* Si4C3Ge (#26): PBEsol calculated energy band gap 0.5 eV
* Au6GeBi2 (#164), (0001) face, slab thickness = 12.3 Å: HSE12 calculated energy band gap 0.0 eV